Simulation summary

HSE12s gives Ba2TaVN6 (Amm2) a m_e* of 0.73 m₀.